Computed values

r²SCAN+rVV10 run on unpassivated germanium (100) in the p(2×2) tilted-dimer structure, surface Ge atom (bonded to 3 Ge, and to Ge of the adsorbate; 0.4 Å below the adsorbate-free surface's top heavy atom) beside reacted GeH4 (split into GeH3 (on Ge) and H (on Ge)), coverage 0.78 per nm² (remark: other products may be lower) finished: smallest bonded Ge–Ge distance = 2.45 Å, d_max(Ge–Ge) = 2.50 Å, bond distance r(Ge–Ge) to the adsorbate = 2.42 Å